Computed values

When polar orthorhombic ZrO$_{2}$ whose cation sites are 3.12% Y and 3.12% Gd, with 1.56% of the O sites vacant to compensate (fully relaxed at zero stress, one Zr$_{30}$YGdO$_{63}$ special quasirandom structure, uniform switching path that exchanges the polar and spacer layers) is calculated with DFT-LDA (remark: the same calculation in r2SCAN+rVV10 missed its lab check; real films switch at far lower fields), the intrinsic coercive field from the path's steepest slope (forward) is 8.4 MV/cm and the intrinsic coercive field from the path's steepest slope (backward) is 6.8 MV/cm.

We ran r2SCAN+rVV10 on the reaction Mn* + 2 Cl* + 2 THF(g) → Mn vacancy + MnCl2(THF)2(g) at a top Mn atom (originally bonded to 5 Cl) on (10$\bar{1}$4) facet of MnCl$_{2}$ (periodic surface cell, 1.58 nm² in area) (remark: not checked against measurements) and found that its overall reaction energy per atom removed is 0.86 eV.

When the gas-phase dissociative electron attachment e⁻ + MnCp(CO)(CNMe) → Mn(CO)(CNMe) + Cp⁻ (CNMe: methyl isocyanide) is calculated with ωB97M-V//ωB97X-D3(BJ) (remark: not checked against measurements; a ground state's spin is unsure), the thermochemical threshold energy at 0 K is 1.96 eV.

We ran r2SCAN ΔSCF on r2SCAN+rVV10 geometries on a Ti atom (bonded to 4 Br, and to 4 Mo of the surface) of intact adsorbed TiBr4 on bare Mo(110) (coverage 0.89 per nm²) (remark: its lab check passed, but had no case like this; partly dissociated, with a bond stretched by over 18%; its calibration, in a metal, may not carry over; at best metastable, as a reacted form is lower; less sure for a transition metal in a compound) and found that its core-level Ti 2p3/2 binding energy (from the Fermi level, calibrated to one measured line) is 453.90 eV.